First-principles data

## otherwise hydrogen-covered silicon (110) face, band of the bend of SiH bonded to three Si (4 modes per cell) beside the reacting site before the step PH3(g) → PH2* + H* (at two bonded surface atoms (bare Ge and bare Ge)), 1.3 nm² per periodic cell
r2SCAN+rVV10 results
remark: not checked against measurements
out-of-plane IR intensity per cell: 1.8 km/mol

## HfO2:(La,V) in the polar Pca2₁ phase, on 3.12% and 3.12% of cation sites respectively, σ = 0, Hf30LaVO64 SQS (one configuration), monodomain, direction 1 = longest axis, direction 3 = +P defined from the fluorite structure
r2SCAN+rVV10 results
remark: not checked against measurements
piezoelectric coefficient e33: -1.78 C m⁻²
piezoelectric coefficient e31: -2.61 C m⁻²
piezoelectric coefficient e32: -1.80 C m⁻²
piezoelectric coefficient e15: -0.43 C m⁻²
piezoelectric coefficient e24: 0.63 C m⁻²

## iridium monosilicide (Pnma, #62), Ga impurity, rich limits from the elemental reference phases or the onset of spontaneous vacancy formation, neglecting secondary compound phases
r2SCAN meta-GGA results
remark: not checked against measurements
Q_int (equilibrium, Ir-rich, from the most stable site): 3.15 eV
Q_int (equilibrium, Si-rich, from the most stable site): 2.77 eV

## Si DB backed by three C atoms near the 4H-SiC(0001)/Al2O3 interface, 0.8 Å into the 4H-SiC from interface 1, the Si face, (0001), of 4H-SiC against Al2O3, total charge 0, reaction: Si• + HCl → Si-Cl + H
HSE06 hybrid DFT results
remark: one path at one site in one model; a doubtful saddle; no saddle lies above both ends; the path dips below its end; not checked against measurements
back-reaction barrier, Eb,rev: 0.72 eV

## monoclinic ZrO2 (P21/c), Ba on Zr's site, net spin 1 μB at charge -1 and 0 μB at charge -2
HISS + one-dimensional multiphonon theory with HSE06 coupling results
remark: one charge is never the lowest (negative U); the host also self-traps holes; from an extrapolated curve; near or past the s-wave limit, so it only shows fast capture; depends on where the coupling is taken; such values missed their lab check badly, and real capture can be far faster
hole-capture cross section of the -2 charge state at 300 K, direct multiphonon process: 2.4e-14 cm²

## amorphous phase of In-Ga-Zn-O with 3:1:1 cation stoichiometry, O atom (bonded to 3 In and 1 Ga at 2.06 to 2.32 Å), no defects, quench #5
LAK on r2SCAN geometries results
remark: such values missed their lab check; a learned potential made the glass
¹⁷O quadrupolar coupling constant C_Q: -1.39 MHz

## RuTi (Pm-3m), Sn on Ti's site, rich limits set by the pure elements or spontaneous vacancies, ignoring other compounds
RPBE on r2SCAN geometries results
remark: not checked against measurements
Sn impurity formation energy in the Ru-rich limit, referenced to bulk Sn: -0.54 eV
Sn impurity formation energy in the Ti-rich limit, referenced to bulk Sn: 0.94 eV

## single-layer CuInP2Se6 with the CuInP2S6 structure, +2% isotropic in-plane strain, all dipoles reversed in unison, cell fixed along the path
DFT-LDA results
remark: not checked against measurements
switching barrier: 89.12 meV per 10-atom cell